Computed values

With r2SCAN meta-GGA, we obtain for Zr2NiAs2 in P63/mmc a ΔHf of -1.15 eV atom⁻¹.
Calculations on AgCuP2S2 in P31 with r2SCAN meta-GGA yield a magnetization M of 0.00 μ_B/atom.
Calculations on BeH2 in P42/mnm with HSE06 hybrid DFT yield a calculated smallest direct gap of 5.71 eV.
Calculations on Mo9TcGe2B4 in Cm (no spin) with r2SCAN meta-GGA yield a ΔHf of -0.31 eV atom⁻¹.